Calculated properties

When the complex formed by Zr on the Al site and Y on the Al site in wurtzite AlN (charge -1, spin 1, about Cs symmetry, nucleus: Al with 4 N at 1.83 to 1.90 Å, 3.2 Å from the atom with the most spin, mean of 2 alike) is calculated with DD-PBE0 on HSE06 geometries (remark: sensitive to the k-mesh; the sign means little, as η is near 1), the quadrupole coupling eQVzz/h of ²⁷Al is -3.14 MHz.
When the complex formed by an Al vacancy and Hf on the Al site in sapphire (Al2O3) (charge +1, spin 3/2, about C1 symmetry, nucleus: Al with 6 O at 1.83 to 1.96 Å, 3.71 Å from the atom with the most spin) is calculated with DD-PBE0 on HSE06 geometries (remark: the ground state is unsure), the quadrupole coupling eQVzz/h of ²⁷Al is -3.05 MHz and the net spin on the atom (in its Voronoi cell) is -0.010 electrons.